Relaxed structures from a DFT study of interstitial Ag in Zn2SnO4 (P4122)

They can include metastable forms and reference structures, such as a clean host or a free molecule. Learned potentials proposed many of the starting structures, and made any amorphous part.

A periodic cell (AgO160Sn40Zn80, charge +1), relaxed in r2SCAN:
281
Lattice="6.133 12.266 -8.6148 6.133 12.266 8.6148 12.266 -6.133 -8.6148" pbc="T T T"
Zn 17.02 6.128 -15.076
O 18.345 7.692 -15.147
O 16.787 3.194 -13.026
O 16.805 6.076 -12.989
O 16.826 9.337 -12.996
Sn 15.312 4.695 -12.933
O 13.82 6.073 -12.866
Zn 18.401 10.896 -12.917
O 19.987 9.345 -12.848
O 13.824 9.359 -12.849
Zn 16.842 7.684 -11.851
O 15.162 4.556 -10.86
Zn 13.64 0.005 -10.768
Sn 13.679 3.066 -10.773
O 12.308 4.567 -10.831
Zn 13.638 6.123 -10.769
Sn 13.703 9.189 -10.764
Sn 19.841 9.201 -10.777
O 12.337 10.697 -10.79
O 15.192 10.687 -10.846
O 18.459 10.693 -10.828
Zn 19.772 12.268 -10.772
O 12.311 1.564 -10.71
O 15.174 1.58 -10.686
O 12.329 7.694 -10.717
O 15.196 7.713 -10.692
O 18.467 7.693 -10.722
O 18.456 13.834 -10.721
O 21.323 13.848 -10.7
Zn 10.703 4.584 -9.699
Zn 16.79 4.567 -9.687
Zn 10.699 10.706 -9.689
Zn 16.848 10.707 -9.69
O 13.826 0.062 -8.669
O 13.835 2.929 -8.702
O 13.834 6.189 -8.673
O 7.707 9.051 -8.713
O 13.846 9.054 -8.698
O 7.701 12.327 -8.683
O 13.832 12.325 -8.669
O 19.958 12.328 -8.679
O 19.968 15.194 -8.71
Zn 12.269 -4.758 -8.624
Zn 12.27 1.38 -8.613
Sn 15.325 1.435 -8.615
O 10.701 6.193 -8.564
O 16.836 6.193 -8.567
Zn 12.27 7.503 -8.616
Zn 18.405 7.505 -8.616
Sn 9.201 7.563 -8.623
Sn 15.333 7.561 -8.62
O 10.702 12.33 -8.574
O 16.832 12.323 -8.567
Zn 12.27 13.642 -8.623
Zn 18.396 13.647 -8.622
Sn 15.332 13.695 -8.622
Sn 21.458 13.701 -8.632
O 10.7 0.058 -8.55
O 10.692 2.939 -8.528
O 10.691 9.054 -8.542
O 16.823 9.056 -8.538
O 16.814 15.189 -8.536
Zn 7.657 10.701 -7.576
Zn 13.822 10.703 -7.554
Zn 13.825 -1.558 -7.549
Zn 7.694 4.601 -7.52
Zn 13.82 4.572 -7.544
Zn 19.95 10.726 -7.536
Zn 19.948 16.828 -7.546
O 9.34 7.708 -6.554
O 15.473 7.713 -6.551
O 21.589 13.846 -6.561
O 9.347 13.857 -6.56
O 9.344 -4.543 -6.534
Sn 10.861 -3.073 -6.452
O 9.349 1.586 -6.534
O 12.212 1.579 -6.516
O 15.47 1.587 -6.546
Sn 10.84 3.079 -6.456
Zn 10.888 6.14 -6.458
Zn 17.027 6.13 -6.468
O 6.049 7.69 -6.548
O 12.208 7.704 -6.516
O 18.339 7.699 -6.523
Sn 4.683 9.198 -6.479
Sn 10.832 9.196 -6.477
Sn 16.967 9.201 -6.47
Zn 10.89 12.277 -6.488
Zn 17.024 12.266 -6.472
O 12.203 13.842 -6.517
O 15.467 13.836 -6.549
O 18.337 13.829 -6.523
Sn 16.962 15.323 -6.465
Sn 10.836 15.352 -6.498
Zn 17.004 18.367 -6.482
O 12.223 -1.566 -6.399
Zn 10.919 0.013 -6.448
O 6.071 4.586 -6.401
O 9.344 4.565 -6.374
O 12.209 4.58 -6.405
O 15.472 4.563 -6.384
O 6.056 10.694 -6.433
O 9.325 10.678 -6.446
O 12.197 10.704 -6.432
O 15.465 10.686 -6.387
O 18.335 10.703 -6.406
O 12.21 16.845 -6.423
O 15.465 16.81 -6.384
O 18.332 16.823 -6.415
O 21.59 16.823 -6.389
O 9.4 -1.564 -6.348
Zn 7.717 1.577 -5.36
Zn 13.83 1.574 -5.389
Zn 7.667 7.648 -5.43
Zn 13.83 7.686 -5.399
Zn 7.696 13.846 -5.411
Zn 13.825 13.819 -5.396
Zn 19.954 13.825 -5.394
Zn 19.968 19.948 -5.378
O 10.699 -0.053 -4.351
O 4.545 3.215 -4.376
O 10.693 3.221 -4.389
O 16.823 3.216 -4.398
O 4.553 6.075 -4.37
O 10.697 6.094 -4.354
O 16.837 6.076 -4.371
O 16.815 9.336 -4.402
O 10.676 9.384 -4.396
Sn 9.086 10.806 -4.417
Zn 12.262 10.878 -4.36
O 10.654 12.202 -4.398
O 16.823 12.215 -4.373
O 10.7 15.523 -4.43
O 16.814 15.473 -4.396
O 16.817 18.34 -4.37
O 10.695 18.355 -4.373
Sn 9.21 -1.432 -4.289
O 7.678 -0.087 -4.285
O 13.821 -0.043 -4.26
Sn 9.201 4.713 -4.301
Sn 15.331 4.709 -4.313
Zn 6.123 4.766 -4.302
Zn 12.261 4.776 -4.305
O 7.69 6.068 -4.258
O 13.836 6.087 -4.252
O 7.627 9.285 -4.305
Sn 15.335 10.833 -4.324
Zn 6.084 10.875 -4.329
Zn 18.391 10.897 -4.307
O 7.634 12.221 -4.332
O 13.809 12.191 -4.25
O 19.953 12.216 -4.254
Sn 9.187 16.993 -4.325
Zn 12.261 17.039 -4.32
Sn 15.324 16.962 -4.316
Zn 18.388 17.028 -4.315
O 13.826 18.335 -4.251
Zn 6.127 -1.393 -4.23
O 7.721 3.216 -4.218
O 13.842 3.219 -4.232
O 19.966 9.347 -4.223
O 13.818 9.353 -4.231
O 13.841 15.462 -4.228
O 19.957 15.469 -4.23
Zn 10.743 13.95 -3.318
Zn 4.58 1.572 -3.228
Zn 10.713 1.573 -3.237
Zn 4.532 7.687 -3.246
Zn 10.704 7.724 -3.22
Zn 16.862 7.691 -3.247
Zn 16.851 13.831 -3.245
Zn 16.841 19.929 -3.212
Zn 10.708 19.969 -3.241
O 8.778 10.687 -2.395
O 15.254 10.671 -2.258
O 9.057 16.837 -2.254
Sn 7.565 3.061 -2.159
Sn 13.696 3.067 -2.165
O 2.92 4.562 -2.239
O 6.187 4.555 -2.212
O 9.056 4.552 -2.235
O 12.321 4.567 -2.209
O 15.188 4.56 -2.243
Zn 7.502 6.116 -2.153
Zn 13.638 6.12 -2.153
Sn 7.48 9.155 -2.207
Sn 13.782 9.156 -2.171
Sn 19.834 9.201 -2.156
O 6.085 10.656 -2.242
O 18.465 10.703 -2.211
Zn 7.408 12.224 -2.176
Zn 13.756 12.288 -2.157
Sn 13.703 15.34 -2.162
O 12.318 16.827 -2.215
O 15.19 16.819 -2.242
Zn 13.636 18.395 -2.156
Sn 13.695 21.462 -2.162
Zn 7.52 0.001 -2.147
O 2.929 1.578 -2.082
O 6.198 1.554 -2.112
O 9.058 1.568 -2.08
O 6.145 7.65 -2.108
O 9.039 7.714 -2.091
O 12.345 7.71 -2.102
O 15.231 7.68 -2.063
O 18.462 7.701 -2.104
O 12.336 13.829 -2.103
O 15.203 13.846 -2.061
O 9.101 13.898 -2.055
O 12.323 19.962 -2.11
O 15.192 19.974 -2.077
O 12.502 10.7 -2.007
Ag 10.536 11.792 -1.978
Zn 4.569 4.587 -1.092
Zn 10.7 4.57 -1.086
Zn 16.834 4.578 -1.09
Zn 16.872 10.705 -1.068
Zn 10.696 16.856 -1.09
Zn 11.707 10.642 -0.152
O 1.581 2.927 -0.088
O 7.708 2.922 -0.09
O 7.691 6.192 -0.064
O 13.836 6.192 -0.052
O 7.693 9.054 -0.115
O 13.872 9.067 -0.077
O 7.73 12.332 -0.064
O 7.696 15.209 -0.082
O 13.855 15.211 -0.081
O 13.831 18.459 -0.062
Sn 3.069 1.434 -0.013
O 10.675 6.183 0.043
Zn 6.125 7.505 0.001
Zn 12.261 7.457 0.008
Sn 9.184 7.578 -0.024
Sn 15.344 7.556 0.017
O 13.84 12.343 -0.018
Sn 9.189 13.744 0.038
Sn 15.353 13.716 0.015
O 10.689 18.461 0.042
Zn 12.254 19.773 -0.014
O 4.559 2.93 0.058
O 4.556 6.192 0.052
O 16.839 6.188 0.055
O 10.734 8.981 0.148
O 4.544 9.058 0.081
O 16.823 9.063 0.093
Zn 12.313 13.771 0.064
O 10.685 15.229 0.106
O 10.675 21.33 0.066
O 10.781 12.436 0.21
Zn 7.691 4.574 1.061
Zn 7.706 10.694 1.051
Zn 14.017 10.714 1.098
O 12.173 10.66 1.925
Zn 4.754 6.144 2.146
O 6.068 7.703 2.095
O 9.307 7.679 2.069
O 12.208 7.659 2.136
Sn 4.701 9.208 2.146
O 9.325 13.871 2.103
Zn 10.865 18.405 2.146
O 3.204 4.565 2.223
Sn 10.807 9.12 2.22
O 6.086 10.7 2.196
O 9.353 10.66 2.249
O 12.22 13.873 2.159
Sn 10.827 15.358 2.177
O 9.327 16.833 2.241
Zn 10.903 12.313 2.252
Zn 7.669 7.679 3.231
Zn 7.668 13.836 3.244
O 10.735 9.358 4.253
Sn 9.187 10.829 4.305
Zn 6.129 10.889 4.298
O 10.72 12.185 4.266
Sn 9.185 16.975 4.308
O 7.72 9.33 4.385
O 7.7 12.209 4.36
O 6.192 10.699 6.398
O 9.063 10.685 6.369
Zn 7.506 12.265 6.458

A periodic cell (AgO64Sn16Zn32, charge +1), relaxed in r2SCAN with forces of up to 0.20 eV/Å left:
113
Lattice="6.133 6.133 -8.6148 6.133 -6.133 -8.6148 -6.133 6.133 -8.6148" pbc="T T T"
Zn 4.772 6.132 -23.657
O 4.522 3.191 -21.604
O 4.514 6.065 -21.581
Zn 6.07 4.751 -21.509
O 7.599 3.194 -21.432
Zn 4.56 7.678 -20.464
O 2.892 4.55 -19.465
Sn 7.507 3.067 -19.376
O 6.133 4.559 -19.41
O 2.92 1.564 -19.296
O 6.147 1.555 -19.304
O 9.041 1.625 -19.34
O 2.928 7.685 -19.297
Zn 4.523 4.583 -18.29
Sn 9.253 1.528 -17.299
O 1.564 2.909 -17.312
O 7.67 2.908 -17.303
O 1.567 6.168 -17.295
O 1.542 9.036 -17.331
O 10.659 0.013 -17.209
Zn 0.011 1.346 -17.227
Sn 3.045 1.424 -17.228
Zn 6.07 1.45 -17.245
O 4.547 6.191 -17.16
Zn 0.018 7.474 -17.246
Sn 3.05 7.559 -17.224
O 4.563 0.062 -17.129
O 4.518 2.928 -17.131
Zn 1.547 4.558 -16.159
Zn 1.518 10.682 -16.171
Zn 7.672 4.565 -16.14
Ag 7.146 -0.58 -15.646
O 9.333 1.575 -15.212
O -0.059 7.673 -15.173
O -0.073 1.551 -15.149
O 3.154 1.572 -15.149
O 6.028 1.575 -15.105
Sn -1.433 3.063 -15.074
Sn 4.66 3.066 -15.062
Zn -1.397 6.114 -15.084
Zn 4.737 6.104 -15.077
O 3.136 7.643 -15.149
O 9.433 -1.575 -14.992
Zn 4.52 0.004 -14.977
O 3.181 4.544 -14.987
O 6.055 4.55 -15.024
O -0.066 4.562 -15.029
Sn -1.401 9.164 -15.038
O -0.064 10.687 -15.014
O 3.068 -1.614 -14.946
O 5.743 -1.597 -14.648
Zn 1.519 1.531 -13.976
Zn 7.699 1.595 -13.989
Zn 1.525 7.687 -13.976
O -1.574 3.19 -13.015
O 4.542 3.199 -12.997
Zn 6.161 4.764 -12.971
O 4.561 6.04 -12.962
O -1.553 6.071 -12.987
O 4.372 -3 -12.917
Sn 2.969 -1.456 -12.881
Sn 9.151 -1.45 -12.925
O 7.658 -0.059 -12.875
O 4.428 -0.039 -12.879
Sn -3.048 4.695 -12.924
Zn -0.008 4.732 -12.932
Sn 3.058 4.679 -12.919
O 1.559 6.054 -12.876
O 7.696 -2.945 -12.821
O 1.482 -0.063 -12.832
O 1.561 3.195 -12.846
O 7.737 3.204 -12.848
Zn 5.996 -1.352 -12.743
Zn -1.586 7.681 -11.851
Zn 4.543 1.581 -11.806
Zn 4.567 7.652 -11.832
O -3.164 4.541 -10.852
O 6.281 4.577 -10.904
Zn 1.333 6.157 -10.857
Sn 7.548 -3.082 -10.761
O 2.849 -1.569 -10.806
O 6.169 -1.572 -10.773
Zn 7.519 -0.006 -10.764
Sn 1.396 3.024 -10.801
Sn 7.611 3.051 -10.786
O 2.944 4.511 -10.838
O 0.057 4.557 -10.824
O 6.186 -4.596 -10.7
Zn 1.308 -0.014 -10.729
O 2.892 1.545 -10.685
O 0.007 1.557 -10.681
O 6.187 1.584 -10.703
Zn 4.723 4.624 -9.872
Zn 4.52 -1.54 -9.7
Zn -1.533 4.559 -9.642
O 1.752 6.191 -8.877
O 1.583 2.907 -8.742
O -4.573 6.168 -8.684
O 1.522 0.056 -8.633
O 4.566 0.084 -8.577
Zn -0.032 1.406 -8.564
Sn 3.036 1.399 -8.622
O 4.586 -3.177 -8.539
O -1.619 2.928 -8.46
O 4.396 3.076 -8.522
Zn 2.734 4.456 -8.318
O 3.21 1.572 -6.557
O -0.115 1.562 -6.481
O 3.205 -1.584 -6.388
Sn -1.567 2.998 -6.364
Zn 1.54 1.576 -5.405
O 1.594 -0.057 -4.284
Zn 1.438 0.011 -2.191

A periodic cell (AgO160Sn40Zn80, charge +2, atomic moments summing to 0.9 μB), relaxed in r2SCAN:
281
Lattice="6.133 12.266 -8.6148 6.133 12.266 8.6148 12.266 -6.133 -8.6148" pbc="T T T"
Zn 17.014 6.115 -15.073
O 18.338 7.684 -15.136
O 16.819 3.193 -13.006
O 16.829 6.06 -12.979
O 16.848 9.292 -13.017
Sn 15.331 4.683 -12.921
O 13.836 6.06 -12.861
Zn 18.412 10.886 -12.929
O 13.864 9.281 -12.817
O 19.973 9.344 -12.841
Zn 16.842 7.652 -11.832
O 15.193 4.55 -10.851
Zn 13.637 0.01 -10.754
Sn 13.698 3.066 -10.767
O 12.327 4.569 -10.828
Zn 13.646 6.125 -10.765
Sn 19.825 9.201 -10.775
O 12.348 10.715 -10.825
O 15.18 10.705 -10.843
O 18.449 10.697 -10.83
Zn 19.767 12.268 -10.774
O 12.316 1.574 -10.706
O 15.188 1.571 -10.678
O 12.317 7.695 -10.705
O 15.2 7.711 -10.674
O 18.458 7.697 -10.709
Sn 13.699 9.178 -10.749
Zn 13.69 12.227 -10.685
O 18.441 13.831 -10.721
O 21.324 13.833 -10.687
Zn 10.721 4.597 -9.696
Zn 16.837 4.574 -9.694
Zn 10.709 10.703 -9.686
Zn 16.86 10.698 -9.677
O 13.84 0.062 -8.662
O 13.847 2.931 -8.696
O 13.83 6.192 -8.668
O 7.707 9.05 -8.692
O 13.849 9.064 -8.691
O 19.957 12.319 -8.676
O 19.969 15.179 -8.7
Zn 12.263 -4.778 -8.606
O 10.731 0.056 -8.591
Zn 12.296 1.396 -8.599
Sn 15.338 1.443 -8.607
O 10.7 6.196 -8.554
O 16.834 6.187 -8.557
Zn 12.265 7.506 -8.607
Zn 18.394 7.505 -8.615
Sn 9.195 7.558 -8.607
Sn 15.334 7.557 -8.605
O 7.696 12.309 -8.648
O 13.815 12.343 -8.645
O 16.828 12.319 -8.563
O 10.713 12.351 -8.591
Zn 18.401 13.641 -8.619
Zn 12.265 13.652 -8.556
Sn 15.343 13.696 -8.602
Sn 21.463 13.689 -8.617
O 10.713 2.958 -8.535
O 10.685 9.063 -8.535
O 16.822 9.057 -8.529
O 16.811 15.193 -8.53
Zn 13.83 -1.546 -7.529
Zn 7.689 4.557 -7.514
Zn 13.829 4.575 -7.535
Zn 7.684 10.69 -7.527
Zn 13.823 10.697 -7.521
Zn 19.933 10.711 -7.549
Zn 19.955 16.824 -7.545
O 9.336 -4.564 -6.563
O 9.434 1.539 -6.607
Sn 10.839 -3.085 -6.483
Zn 10.951 0.004 -6.468
O 12.225 1.587 -6.508
O 15.479 1.581 -6.538
Zn 10.901 6.142 -6.463
Zn 17.02 6.127 -6.46
O 6.07 7.69 -6.509
O 9.342 7.718 -6.542
O 12.211 7.71 -6.518
O 15.473 7.708 -6.54
O 18.337 7.698 -6.516
Sn 4.694 9.191 -6.461
Sn 10.83 9.204 -6.465
Sn 16.963 9.195 -6.46
Zn 10.884 12.263 -6.45
Zn 17.025 12.264 -6.46
O 9.34 13.841 -6.515
O 12.198 13.831 -6.497
O 15.474 13.841 -6.541
O 18.338 13.826 -6.517
O 21.604 13.829 -6.544
Sn 16.971 15.33 -6.457
Zn 17.025 18.394 -6.456
O 9.318 -1.607 -6.377
O 12.201 -1.575 -6.41
Sn 10.839 3.08 -6.448
O 9.336 4.554 -6.364
O 12.212 4.575 -6.401
O 15.476 4.556 -6.374
O 6.07 10.687 -6.402
O 9.343 10.7 -6.379
O 12.2 10.708 -6.417
O 15.472 10.688 -6.383
O 18.335 10.696 -6.401
Sn 10.83 15.338 -6.447
O 12.203 16.834 -6.399
O 15.472 16.817 -6.373
O 18.341 16.83 -6.408
O 21.599 16.811 -6.378
Zn 7.82 0.532 -6.284
Zn 13.842 1.567 -5.379
Zn 7.693 7.735 -5.394
Zn 13.826 7.679 -5.392
Zn 7.671 13.827 -5.37
Zn 13.831 13.827 -5.394
Zn 19.96 13.819 -5.39
Zn 19.968 19.916 -5.39
O 7.695 -0.224 -4.451
O 10.684 -0.085 -4.36
Ag 6.473 1.651 -4.408
O 4.487 3.156 -4.4
O 10.671 3.213 -4.38
O 16.827 3.206 -4.387
O 10.731 6.093 -4.366
O 16.842 6.07 -4.361
O 16.816 9.34 -4.387
O 10.696 9.355 -4.389
O 10.711 12.206 -4.35
O 16.825 12.205 -4.362
O 10.692 15.475 -4.379
O 16.819 15.466 -4.389
O 10.7 18.34 -4.356
O 16.834 18.333 -4.361
Zn 6.113 -1.521 -4.289
Sn 9.25 -1.523 -4.285
O 13.83 -0.058 -4.258
Sn 15.338 4.698 -4.303
Sn 9.223 4.751 -4.291
Zn 12.281 4.751 -4.307
Zn 6.154 4.863 -4.277
O 4.556 6.063 -4.344
O 13.842 6.075 -4.252
Sn 9.199 10.845 -4.307
Sn 15.333 10.826 -4.315
Zn 6.133 10.884 -4.309
Zn 12.261 10.875 -4.316
Zn 18.391 10.895 -4.308
O 13.827 12.196 -4.291
Sn 9.2 16.97 -4.303
Zn 12.263 17.029 -4.304
Sn 15.334 16.962 -4.304
Zn 18.404 17.015 -4.307
O 13.845 3.208 -4.223
O 7.732 6.147 -4.237
O 13.838 9.341 -4.233
O 19.964 9.33 -4.198
O 7.712 9.359 -4.218
O 7.697 12.213 -4.249
O 19.955 12.21 -4.239
O 13.844 15.463 -4.219
O 19.973 15.46 -4.223
O 13.834 18.333 -4.245
O 7.666 3.412 -4.106
Zn 4.299 1.525 -3.177
Zn 10.689 1.553 -3.243
Zn 4.567 7.7 -3.217
Zn 10.71 7.706 -3.238
Zn 16.837 7.686 -3.241
Zn 10.702 13.827 -3.242
Zn 16.861 13.823 -3.248
Zn 16.832 19.927 -3.213
Zn 10.708 19.962 -3.232
O 6.225 1.593 -2.232
Sn 13.7 3.057 -2.157
O 2.918 4.531 -2.219
O 15.195 4.548 -2.235
O 9.108 4.617 -2.196
O 12.334 4.563 -2.21
Zn 13.641 6.127 -2.163
Sn 13.694 9.188 -2.174
O 6.189 10.706 -2.206
O 9.063 10.7 -2.234
O 12.353 10.725 -2.171
O 15.159 10.717 -2.226
O 18.437 10.72 -2.209
Zn 7.502 12.265 -2.16
Zn 13.647 12.279 -2.245
Sn 13.697 15.343 -2.155
O 9.053 16.821 -2.236
O 12.319 16.826 -2.203
O 15.199 16.804 -2.233
O 9.013 1.584 -2.066
Sn 7.609 3.184 -2.053
O 6.178 4.615 -2.139
Zn 7.515 6.182 -2.15
O 6.186 7.718 -2.093
O 9.067 7.73 -2.066
O 12.32 7.699 -2.105
O 15.193 7.71 -2.083
O 18.433 7.698 -2.084
Sn 7.565 9.213 -2.148
Sn 19.781 9.216 -2.122
O 9.062 13.85 -2.079
O 12.341 13.812 -2.1
O 15.163 13.795 -2.094
Zn 13.639 18.395 -2.145
O 12.322 19.955 -2.092
O 15.189 19.964 -2.064
Sn 13.695 21.453 -2.144
O 2.832 1.559 -2.009
Zn 16.834 4.546 -1.079
Zn 10.751 4.584 -1.056
Zn 10.702 10.703 -1.09
Zn 16.826 10.705 -1.085
Zn 10.696 16.856 -1.092
Zn 4.554 4.587 -1.038
O 1.564 2.931 -0.057
O 13.835 6.17 -0.064
O 13.836 8.997 -0.111
O 7.714 9.062 -0.08
O 7.698 12.319 -0.055
Zn 12.242 13.656 -0.07
Sn 15.409 13.724 -0.065
O 7.711 15.197 -0.088
O 13.852 15.165 -0.088
O 7.683 2.913 -0.033
O 7.704 6.198 -0.046
Zn 6.132 7.515 0.005
Zn 12.271 7.485 -0.006
Sn 15.347 7.525 -0.021
Sn 9.203 7.569 -0.001
O 10.701 12.337 0.04
Sn 9.18 13.699 -0.021
O 13.832 18.439 -0.042
Zn 12.266 19.762 0.007
Sn 3.042 1.428 0.05
O 4.564 2.901 0.084
O 4.565 6.2 0.074
O 10.706 6.198 0.071
O 16.844 6.164 0.053
O 4.561 9.065 0.088
O 10.688 9.068 0.085
O 16.806 9.052 0.069
O 10.698 15.182 0.07
O 10.695 18.443 0.065
O 10.687 21.309 0.085
O 13.853 12.377 0.277
Zn 7.692 4.609 1.108
Zn 13.8 10.507 1.058
Zn 7.672 10.7 1.067
O 6.078 7.702 2.104
O 9.335 7.707 2.074
O 12.215 7.703 2.1
Sn 10.819 9.177 2.149
Zn 10.763 12.216 2.104
O 9.323 13.844 2.058
O 12.16 13.795 2.098
Sn 10.768 15.37 2.12
O 3.207 4.551 2.241
Zn 4.757 6.144 2.163
Sn 4.704 9.202 2.158
O 6.081 10.701 2.218
O 9.33 10.683 2.248
O 12.186 10.7 2.195
O 9.304 16.834 2.249
O 12.187 16.808 2.229
Zn 10.882 18.405 2.161
Zn 7.686 7.68 3.233
Zn 7.662 13.829 3.243
O 10.688 9.326 4.227
Sn 9.186 10.81 4.321
Zn 6.133 10.886 4.311
O 10.707 12.204 4.266
Sn 9.178 16.968 4.329
O 7.712 9.327 4.399
O 7.716 12.212 4.376
O 6.191 10.687 6.409
O 9.066 10.68 6.384
Zn 7.472 12.251 6.482

A periodic cell (AgO64Sn16Zn32, charge +2, atomic moments summing to 0.9 μB), relaxed in r2SCAN with forces of up to 0.24 eV/Å left:
113
Lattice="6.133 6.133 -8.6148 6.133 -6.133 -8.6148 -6.133 6.133 -8.6148" pbc="T T T"
Zn 4.729 6.139 -23.731
O 6.029 4.591 -23.616
O 4.544 3.224 -21.616
Zn 6.194 4.692 -21.601
O 7.716 3.164 -21.445
O 4.539 6.083 -21.352
O 2.926 4.613 -19.463
O 6.275 4.597 -19.493
Sn 7.555 3.031 -19.37
Zn 4.803 5.81 -19.374
O 6.182 1.536 -19.318
O 9.04 1.544 -19.289
O 2.897 7.786 -19.317
O 2.916 1.546 -19.247
O 4.556 6.444 -17.478
Ag 4.147 4.458 -17.394
O 7.684 0.037 -17.275
O 1.634 2.915 -17.27
O 7.683 2.906 -17.302
O 1.594 6.22 -17.267
O 1.509 9.116 -17.324
O 10.665 0.056 -17.186
Sn 3.01 1.284 -17.165
Zn 6.124 1.257 -17.208
Sn 9.174 1.432 -17.221
Sn 2.989 7.707 -17.22
O 4.536 -0.064 -17.124
O 4.612 2.559 -17.025
Zn 7.646 4.576 -16.18
Zn 1.496 4.585 -16.136
Zn 1.526 10.699 -16.106
O 3.224 7.652 -15.17
O 3.168 1.476 -15.088
O 6.101 1.465 -15.06
O -0.109 1.568 -15.105
O 9.346 1.562 -15.139
Sn -1.467 3.096 -15.107
O 5.965 4.527 -15.093
Zn -1.402 6.162 -15.079
O -0.062 7.718 -15.141
Sn -1.456 9.197 -15.072
O 9.346 -1.532 -14.988
Zn 4.761 -0.078 -15.037
O 3.224 4.493 -15.021
O -0.097 4.595 -15.033
Zn 4.745 6.156 -14.956
Sn 4.698 2.901 -14.936
Zn 1.51 1.527 -13.975
Zn 7.721 1.539 -13.963
Zn 1.551 7.676 -13.998
O -1.601 3.323 -13.059
O 4.558 -2.968 -12.993
O -1.614 6.125 -12.993
Sn 3.072 -1.483 -12.903
Sn 9.16 -1.462 -12.946
Zn 6.121 -1.411 -12.875
O 1.579 -0.095 -12.866
O 4.564 -0.104 -12.94
O 1.552 3.192 -12.85
O 4.537 3.18 -12.937
O 7.673 3.232 -12.867
Sn 3.032 4.668 -12.918
Zn 6.097 4.744 -12.918
Zn -0.04 4.813 -12.932
O 4.53 6.046 -12.942
O 1.555 6.055 -12.891
O 7.709 -2.946 -12.798
O 7.689 -0.077 -12.849
Zn -1.643 1.841 -11.905
Zn 4.559 1.502 -11.81
Zn -1.579 7.71 -11.81
Zn 4.563 7.676 -11.805
O 2.888 4.541 -10.853
O -3.248 4.578 -10.885
O 2.945 -1.623 -10.836
O 6.216 -1.579 -10.781
Zn 1.527 -0.019 -10.772
Zn 7.491 0.01 -10.761
O 0.004 1.54 -10.771
Sn 1.403 3.052 -10.792
Sn 7.509 3.101 -10.796
O 0.028 4.548 -10.848
O 6.141 4.586 -10.834
Zn 1.373 6.113 -10.779
O 6.183 -4.555 -10.685
Sn 7.586 -3.083 -10.724
O 2.9 1.568 -10.677
O 6.179 1.565 -10.7
Zn 4.582 -1.563 -9.686
Zn -1.592 4.559 -9.737
Zn 4.533 4.572 -9.692
O 1.527 0.085 -8.673
O 1.539 2.931 -8.714
Zn 6.088 -4.75 -8.613
O 4.543 0.066 -8.563
Sn 3.046 1.444 -8.602
Zn 6.1 1.377 -8.62
Zn 0.031 1.491 -8.589
O -4.66 6.144 -8.649
O 4.541 -3.213 -8.538
O 4.521 2.935 -8.522
O -1.596 2.971 -8.51
Zn 1.544 4.569 -7.528
O -0.081 1.533 -6.525
O 3.167 1.607 -6.539
O 3.16 -1.554 -6.409
Sn -1.438 3.051 -6.437
O -2.951 4.503 -6.356
O -0.039 4.516 -6.364
Zn 1.535 1.577 -5.374
Sn 3.012 -1.371 -4.345
O 1.49 -0.044 -4.273
Zn 1.333 0.011 -2.165
